Computed values

With PET-MAD-S 1.6 (machine-learned potential), we obtain for a (110)-oriented surface of W2MoSi6 [No. 69] (7.8 Å film) a surface energy of 2.52 J/m².
With DFT-PBE, we obtain for AlIn5N6 [No. 157] a computed band gap of 0.19 eV.